Crystal  Space group  Method  Result
orthorhombic Sr<sub>2</sub>MnHfS<sub>5</sub>  Cmc2<sub>1</sub>, no. 36  r²SCAN  magnitude of m<sub>s</sub>(Mn) with SOC 4.03 μB
Hf6Zr3O  Cmc21  r²SCAN  ρ × λ (worst axis) 41.1 ×10⁻¹⁶ Ω m²
tetragonal Mg<sub>4</sub>RhZn<sub>3</sub>  P4/mmm, no. 123  r²SCAN  bulk modulus B 73 GPa
Zr2ZnAs  P21/m  r²SCAN  bulk modulus B 130 GPa